First-principles data

* SrHfZrIr2 [I-4m2]: r²SCAN reflectance dip wavelength 390 nm, reflectance at the dip 38 %
* CuSnSbO6 [P42nm]: r²SCAN shear modulus of elasticity 98.8 GPa, Young modulus 254 GPa, negative ratio of transverse to axial strain 0.29, ρ_calc 6.61 g/cc, bulk modulus (K) 196 GPa, universal anisotropy 1.5
* Ba2Sr2Y2Cu6O13 [Fmm2]: HSE size of the largest magnetic moment inside any copper atomic sphere 0.68 μ_B
* Y3Pd2Si4 [C2/m]: r²SCAN (remark: metallic, and in good metals electrons carry most of the heat) B/G 2.00, speed of sound (longitudinal) 5.69 km/s, transverse acoustic velocity 3.12 km/s, vm 3.47 km/s, Debye temperature TD 383 K, theoretical minimum κL 0.91 W/m-K
* La2ScCrS6 [P21/c]: r²SCAN stiffness matrix element C11 108 GPa, stiffness matrix element C12 69.7 GPa, stiffness matrix element C13 51.9 GPa, stiffness matrix element C22 139 GPa, stiffness matrix element C23 55.2 GPa, stiffness matrix element C33 154 GPa
* Sr2TaVO6 [I4/m]: r2SCAN+U formation energy from the elements -3.25 eV/atom
* Ba2Sr3GaAl5 [P-6m2]: r²SCAN electric field gradient Vzz at Ba -2.89 ×10²¹ V/m², EFG asymmetry (Ba) 0.00, Ba NQCC (absolute value) 16.5 MHz, highest Ba NQR frequency 8.26 MHz, electric field gradient Vzz at Ga 2.51 ×10²¹ V/m², EFG asymmetry (Ga) 0.00
* FrCuZrS3 [Cmcm]: r²SCAN VB1–VB2 splitting 0.27 eV
* AgRuF6 [R-3]: r²SCAN stiffness matrix element C11 26.2 GPa, stiffness matrix element C12 7.7 GPa, stiffness matrix element C13 14.0 GPa, stiffness matrix element C33 26.1 GPa, stiffness matrix element C44 14.1 GPa, stiffness matrix element C14 -6.5 GPa
* Ta11Ru [Immm]: r²SCAN hyperbolic window width 0.00 eV, mean ε2 over 800–2500 nm (interband only, no Drude term) 32
* Ba2CrTaO6 [Fm-3m]: r2SCAN+U ⟨μ_spin(Cr)⟩ including induced moments 3 μ_B
* Ba3GaPu2O9 [P3]: r2SCAN+U cell volume per atom 15.2 Å3/atom
* Y4Fe7Ge6 [Im-3m]: r²SCAN K0 94 GPa
* Ca2IrPd3Ge4 [P-4m2]: r²SCAN reflectance at 450 nm 47 %, reflectance at 550 nm 63 %, reflectance at 633 nm 60 %, reflectance at 650 nm 60 %
* HgPtO2 [R-3m]: r²SCAN reflectance dip wavelength 450 nm, reflectance at the dip 23 %
* GaGeO3 [P-31m]: r²SCAN B/G 2.15, speed of sound (longitudinal) 6.60 km/s, transverse acoustic velocity 3.53 km/s, vm 3.95 km/s, Debye temperature TD 507 K, theoretical minimum κL 1.4 W/m-K